Simulation summary

formula & case & method & remark & favoured charge state with the Fermi energy at the 4H-SiC VBM [e] & stable defect charge in the n-type limit (E_F = E_CBM) of 4H-SiC [e] \\
\hline
C on Si's site with added F near the interface of nitrided SiO2 on the polar faces of 4H-SiC & 0.7 Å into the 4H-SiC from interface 1, the Si face, (0001), of 4H-SiC against nitrided SiO2 & r2SCAN & one site in one model; shallow levels aren't counted & 1 & -1 \\